DFT results

transition-state theory on rev-vdW-DF2//r2SCAN+rVV10 (no better than guessing on published processes) predicts that the initial uptake of MoCl5 after the inhibitor butanoic acid (100 Pa; a layer with a one-molecule gap in each cell wherever it stays) on bare Mo(110) vs. amorphous Si3N4, NH2 and NH densities 4.3 and 4.3 nm⁻² (precursor partial pressure 10 Pa) (remark: this method missed its lab check on sticking probabilities; first steps on ideal surfaces, not a film's selectivity; one patch of a glass that a learned potential made; the slab has a lower form; this approach missed its lab check on selectivity; uptake on Si3N4 is rough) has a log10 of the uptake rate ratio of Mo(110) to Si3N4 at 250 °C of 11.2.